| Compound | Space group | Theory | Remark | Formation energy [eV atom⁻¹] |
|---|---|---|---|---|
| InCu₂Pt₃ | Cmmm | hybrid DFT (HSE06) | doubtful: it includes the strain energy of another functional's geometry | -0.4 |
| Ag₂Si₄BiAs₅ | P1 | PET-OMAD-S (machine-learned potential) | - | 0.1 |